pre-reaction complex of the gas-phase ligand exchange InF3 + GeH4 → InHF2 + GeH3F, singlet
functional: ωB97X-D3(BJ)
germanium–fluorine distance for the bond that the reaction forms: 3.16 angstrom
Mayer bond order of the new Ge–F bond made by the reaction: 0.03